Within DFT-r2SCAN, tetragonal MgZrN₂ in I4₁/amd is found to have a shear modulus of 142 GPa and a Young's modulus of 345 GPa.